First-principles data

Formula, Symmetry, Functional, Result
Lu1 O4 Sb1, P21/c, r2SCAN, volume 12.1 Å³/atom
(0001) ilmenite-type CuVO3 surface, R-3, r2SCAN, surface energy 0.54 J/m2
Rh1 Sb1 Tb1, Pnma, "r²SCAN, with independent particles", film's extinction coefficient k at 365 nm 2.02; film's refractive index n at 365 nm 2.67
Cr1 O6 Sc1 Te1, P-31c, r2SCAN, magnetic moment 0.00 μB/atom